First-principles data

Mn-Pt-Ga compound MnPtGa [P63/mmc], uniaxial strain ε = +1% along [1-100] by DFT-PBE -> calculated band-gap energy 0.00 eV
TaVS5 [Pm] by DFT-PBE -> net magnetic moment μ 0.03 μB per atom
ordered Al0.5Ga0.5P [P-4m2] by PET-OMAD-S (machine-learned potential) -> atomic volume 20.3 Å³/atom
yttrium scandium indium nitride YScInN3 [P3m1], (10-10) biaxial strain, ε_∥ = +1.6%, ε_⊥ = 0 by DFT-PBEsol -> calculated direct gap E_g,dir 1.913 eV